{"compound": "InAg₂BSe₄", "space_group": "I4̄, #82", "method": "r²SCANh", "volume [Å³ per atom]": 23.4}
{"compound": "Ra4OF6", "space_group": "P42/nmc", "method": "r²SCAN", "lattice thermal conductivity along a at 300 K by the Boltzmann equation in r2SCAN [W/(m K)]": 3.99, "lattice thermal conductivity along b at 300 K by the Boltzmann equation in r2SCAN [W/(m K)]": 3.99, "lattice thermal conductivity along c at 300 K by the Boltzmann equation in r2SCAN [W/(m K)]": 3.44, "free path beyond which half of the heat is carried at 300 K by the Boltzmann equation in r2SCAN [nm]": 56.0, "mean lattice thermal conductivity with one isotope of each element at 300 K by the Boltzmann equation in r2SCAN [W/(m K)]": 3.81, "share of the heat-carrying phonons' scattering that is by four-phonon collisions at 300 K by the Boltzmann equation in r2SCAN [%]": 7.7}
{"compound": "Ni₂CdTeO₆", "space_group": "R3, #146", "method": "r²SCAN+DMFT at 600 K with no U on the anions, paramagnetic, at long wavelengths", "long-wave refractive index by DMFT": 2.084}
{"compound": "In₅Te₆", "space_group": "C2/m, #12", "method": "r²SCAN+rVV10", "plasma frequency along a [eV]": 4.24, "plasma frequency along b [eV]": 3.88, "plasma frequency along c [eV]": 3.84, "highest plasma frequency of any direction [eV]": 4.30}
{"compound": "CuCdAuSiTe4", "space_group": "I-4", "method": "perturbation theory (r²SCAN)", "electronic permittivity, as AMSET was given it": 12.4}
{"compound": "Y3GePo2", "space_group": "P-3m1", "method": "r²SCAN", "magnetic moment [μB per atom]": 0.00}
{"compound": "Zr₃MgLa₂Sr₂O₁₂", "space_group": "P1, #1", "method": "r²SCAN", "lattice thermal conductivity along a at 300 K by the Boltzmann equation in r2SCAN [W/(m K)]": 2.75, "lattice thermal conductivity along b at 300 K by the Boltzmann equation in r2SCAN [W/(m K)]": 3.16, "lattice thermal conductivity along c at 300 K by the Boltzmann equation in r2SCAN [W/(m K)]": 3.21, "free path beyond which half of the heat is carried at 300 K by the Boltzmann equation in r2SCAN [nm]": 50.6, "mean lattice thermal conductivity with one isotope of each element at 300 K by the Boltzmann equation in r2SCAN [W/(m K)]": 3.05, "share of the heat-carrying phonons' scattering that is by four-phonon collisions at 300 K by the Boltzmann equation in r2SCAN [%]": 7.0}
{"compound": "SrSiO₃", "space_group": "R3̄m, #166", "method": "r²SCAN", "magnetic moment [μB per atom]": 0.00}
{"compound": "Al₂CuAgTe₄", "space_group": "I4̄, #82", "method": "r²SCAN", "formation energy [eV per atom]": -0.42}
{"compound": "double perovskite InCa₂SbO₆", "method": "r²SCAN", "formation energy [eV per atom]": -2.44}
{"compound": "Ba₃Si₂As₄", "space_group": "C2/c, #15", "method": "r²SCAN", "formation energy [eV per atom]": -1.00}
{"compound": "NbBi₂Ba₃O₉", "space_group": "C2/m, #12", "method": "HSE06", "theoretical band gap [eV]": 1.42}
{"compound": "Ti₃GeO₈", "space_group": "Cmmm, #65", "method": "r²SCAN+U+rVV10", "theoretical least direct gap [eV]": 2.13}
{"compound": "Ti₂ZrSb", "space_group": "Cmcm, #63", "system": "(010) slab", "method": "r²SCAN", "work function [eV]": 2.94}
{"compound": "Nb2C", "space_group": "P-3m1", "method": "a learned potential, Reuss's bound at 300 K, on a structure that the potential relaxed and DFT didn't", "Reuss bulk modulus at 300 K by a learned potential [GPa]": 232.7}
{"compound": "Sn₃Cu₂Ca₂", "space_group": "Cmcm, #63", "method": "r²SCAN", "bulk modulus [GPa]": 59}
{"compound": "Tb5AsSe5", "space_group": "C2/m", "method": "r²SCAN", "plasma energy in r2SCAN [eV]": 3.75, "resistivity at 300 K of a square wire 8 nm wide in r2SCAN [μΩ cm]": 39.4, "phonon-limited resistivity at 77 K by Ziman's formula in r2SCAN [μΩ cm]": 5.02, "Drude lifetime of the electrons at 300 K in r2SCAN [fs]": 12.3, "rise of the phonon-limited resistivity with temperature at 300 K in r2SCAN [% per K]": 0.353, "ratio of the highest to the lowest resistivity by direction in r2SCAN": 1.50}
{"compound": "PdFe₅", "space_group": "Cmmm, #65", "method": "r²SCAN", "volume [Å³ per atom]": 12.5}
{"compound": "InCo₂Sc₆", "space_group": "Immm, #71", "method": "r²SCAN, for the best-conducting or the mean polarisation", "remark": "above a zero of ε1 at 0.49 eV that is too damped to count", "energy of the lowest plasmon for the best-conducting or the mean polarisation [eV]": 13.22}
{"compound": "MgBi₂O₄", "space_group": "C2/m, #12", "method": "r²SCAN", "volume [Å³ per atom]": 15.0}
{"compound": "GaZn₃LiS₅", "space_group": "P1, #1", "method": "r²SCAN+rVV10", "shear modulus [GPa]": 30, "Young's modulus [GPa]": 78}
{"compound": "ScMgBaF₇", "space_group": "P2₁/c, #14", "method": "r²SCAN+U", "bulk modulus [GPa]": 57}
{"compound": "ordered AgGaSe₀.₅S₁.₅", "space_group": "C2, #5", "method": "r²SCAN", "formation energy [eV per atom]": -0.61}
{"compound": "padmaite (PdBiSe)", "method": "r²SCAN+rVV10", "spin polarisation of the current, negative for the minority spin [%]": 0.00, "root-mean-square Fermi velocity [10⁵ m/s]": 4.05, "lowest plasma frequency of any direction [eV]": 2.90, "resistivity times mean free path [10⁻¹⁶ Ω m²]": 27.0, "resistivity times mean free path, along the best axis [10⁻¹⁶ Ω m²]": 27.0, "resistivity times mean free path, along the worst axis [10⁻¹⁶ Ω m²]": 27.0}
{"compound": "ordered Hf₀.₂₅Ti₀.₇₅O₂", "space_group": "P2/c, #13", "method": "r²SCAN with independent particles and HSE06's gap", "Abbe number": 23.1, "spread of the onset of absorption between polarisations [eV]": 0.05, "electronic permittivity by independent particles": 5.27, "limiting solar efficiency of a film 500 nm thick [%]": 0.0, "absorption coefficient at 589 nm [per μm]": 0.00}
{"compound": "Mo2Fe21C6", "space_group": "Fm-3m", "method": "G₀W₀@PBEsol", "lifetime of electrons at 2 eV by G0W0 from PBEsol [fs]": 3.1, "inelastic mean free path of electrons at 2 eV by G0W0 from PBEsol [nm]": 0.5, "inelastic mean free path of electrons at 5 eV by G0W0 from PBEsol [nm]": 0.3, "lifetime of holes at 2 eV by G0W0 from PBEsol [fs]": 3.0, "inelastic mean free path of holes at 2 eV by G0W0 from PBEsol [nm]": 0.3, "ratio of majority to minority electrons' paths at 2 eV by G0W0 from PBEsol": 4.2}
{"compound": "orthorhombic LiVO₅P", "method": "r²SCAN+U", "density [g/cm³]": 3.35, "energy above competing phases [meV/atom]": -37}
{"compound": "InYS₃", "space_group": "P2₁2₁2₁, #19", "system": "element: In", "method": "r²SCAN, harmonic", "root-mean-square displacement of In along one axis at 298 K by r2SCAN [Å]": 0.1007}
{"compound": "ordered Mg₀.₅Zn₀.₅S", "space_group": "Pna2₁, #33", "system": "(010) slab", "method": "r²SCAN+rVV10", "surface energy [J/m²]": 0.67}
{"compound": "Hg2GeSiP4", "space_group": "I-4", "method": "r²SCAN", "lattice thermal conductivity in its best direction at 300 K by the Boltzmann equation in r2SCAN [W/(m K)]": 2.74}
{"compound": "β-AuTi₃", "space_group": "Pm3̄n, #223", "system": "(321) slab", "method": "r²SCAN+rVV10", "surface energy [J/m²]": 2.43}
{"compound": "Cd5Se4S", "space_group": "I-4", "method": "HSE06", "theoretical least direct gap [eV]": 1.59}